- ZnInGaO₄ (R3m), Pt atom occupying a Zn lattice site (PtZn), ordered configuration, +2 charge state, 2 unpaired spins, carrier scattering excluded, defect density 1e20 cm⁻³: r2SCAN + T-matrix and Boltzmann transport (remark: this method missed its lab check on dopants that give free carriers; leaves out scattering by the defect's spin or reorientation; the real, disordered material conducts heat much less well) mean rate of pure mass-difference scattering of phonons by defects at 1.5 THz 5.0 ns⁻¹
- 4H-SiC, Nb atom occupying a Si lattice site (NbSi), 1×10²⁰ defects per cm³ on Si k sites of the 4H polytype, -1 charge state, 2 unpaired electrons each, excluding scattering by free carriers: r2SCAN + T-matrix and Boltzmann transport (remark: this method missed its lab check on dopants that give free carriers; leaves out scattering by the defect's spin or reorientation; rough, as its electronic state depends on the k-points) mean rate of pure mass-difference scattering of phonons by defects at 2 THz 0.46 ns⁻¹, mean rate of pure mass-difference scattering of phonons by defects at 3 THz 3.1 ns⁻¹, mean rate of pure mass-difference scattering of phonons by defects at 4 THz 16 ns⁻¹, mean rate of pure mass-difference scattering of phonons by defects at 6 THz 300 ns⁻¹, mean rate of pure mass-difference scattering of phonons by defects at 8 THz 95 ns⁻¹, mean rate of pure mass-difference scattering of phonons by defects at 12 THz 59 ns⁻¹